Simulation summary

Q: What does r²SCAN+rVV10 and HSE06 give for the magnesium manganese telluride Mg3MnTe4 (Pmn2_1)?
A: The ε(0) is 7.4.